Compound  Case  Theory  Remark  Transition-state destabilization relative to the clean surface, both energies referenced to the gas (positive = less stable) [eV]
reaction Ru(C2H5)Cp(CO)2* → Ru(C2H5)(CO)2* + (Cp)* on Ru(0001) precovered with 1.9 (Cp) per nm²  supercell area of 1.59 nm²  RPBE//rev-vdW-DF2  DFT didn't follow the whole path; the clean surface's value is doubtful; it binds differently on the clean surface  1.10
elementary step H2O* → OH* + H* on EtCp-covered Ir(211) (1.6 EtCp nm⁻²)  supercell area of 1.82 nm²  optB88-vdW//rev-vdW-DF2  the same calculation in rev-vdW-DF2 missed its lab check on clean surfaces' barriers; the clean surface's cell may differ in width  -0.04
the reaction SiH4* + Cl* → SiH3* + HCl* on Si-terminated tetragonal MoSi2(112) precovered with 8.1 Cl per nm²  1.24 nm² cell  rev-vdW-DF2  this method missed its lab check on clean surfaces' barriers; the layer has a lower arrangement that the search missed; the barrier may be too high, as the path starts above the reactants' lowest state; the surface itself rearranges; the layer rearranges into a higher form than its reference, and a lower one may exist; may include a further rebuilding of the surface  1.66
the reaction N2H4* → NH2NH* + H* on Rh(211) precovered with 1.7 (Cp) per nm²  1.78 nm² cell  rev-vdW-DF2  this method missed its lab check on clean surfaces' barriers; the search may have missed a lower arrangement of the layer; the clean surface's cell may differ in width  0.23
reaction Mo(CH2CHCH2)Cp(CO)2* → Mo(CH2CCH2)Cp(CO)2* + H* on Mo(321) precovered with 10.8 O per nm²  supercell area of 1.67 nm²  optB88-vdW//rev-vdW-DF2  the same calculation in rev-vdW-DF2 missed its lab check on clean surfaces' barriers; the clean surface was searched harder than the layer; it binds differently on the clean surface  4.90